Computed values

WC predicts that Fe6GaBi in P-6m2 has a magnetization M of 1.76 Bohr magnetons per atom.
LDA predicts that a sheet of VPBr (+1% biaxial strain in its plane) has a calculated band gap Eg of 0.00 eV.
SCAN predicts that In2GaSb3 in No. 119 has a cell volume per atom of 32.7 Å³ per atom.
PBE gives MgZnTe2 in No. 156 (biaxially strained by -1% in the (0001) plane) an a of 4.428 Å, a cell length c of 7.433 Å, a calculated density of 4.537 g/cm3, a nearest-neighbor distance averaged over all atoms of 2.706 Å, a smallest first-neighbour distance of zinc of 2.680 Å and a longest Zn bond length in the first coordination shell of 2.704 Å.
rev-vdW-DF2 predicts that GeSi4C4Sn in P3m1 (+1.5% biaxial strain in the (0001) plane, other dimensions held) has a nearest-neighbor distance averaged over all atoms of 2.002 Å, a smallest first-neighbour distance of germanium of 2.501 Å and a longest Ge bond length in the first coordination shell of 2.501 Å.
vdW-DF-C09 gives monoclinic silver(I) carbonate (biaxially strained by +3% in the (100) plane) an E_strained − E_unstrained of 8.582 meV/atom and a ⟨σ∥⟩ (tension positive) of 3.813 GPa.
LDA+U predicts that Ti2N2O in Cmc21 (+1% uniaxial strain along [100]) has a calculated minimum direct energy gap of 2.236 eV.
r²SCAN+rVV10 predicts that ZnHgI4 in No. 115 (-1.6% strain applied along the [100] axis) has a cell volume per atom of 37.6 Å³ per atom.
PBEsol gives Pd2AuIn2 in No. 156 a formation energy from the elements of -0.41 eV per atom.
PBEsol gives Ag2NiSn in No. 129 (biaxially strained by -4.5% in the (001) plane) a cell volume per atom of 15.9 Å³ per atom.
AM05 gives W4Cr in No. 166 a DOS near EF (about ±0.2 eV) of 0.547 states/eV per atom.
SevenNet-l3i5 (machine-learned potential) gives La3Si2 in No. 127 (biaxially strained by -2.4% in the (001) plane) a cell volume per atom of 27.4 Å³ per atom.